Computed values

formula  symmetry  theory  remark  result
Ba2CdH6  Fm-3m  vdW-DF3-opt2  without LO-TO splitting  top optical phonon 1190 cm⁻¹
Mg3Hf5ZrN3  Cm  GGA-PBEsol  -  mean distance from Zr to its 3 nearest neighbours 2.260 Å; mean distance from Hf to its 3 nearest neighbours 2.218 Å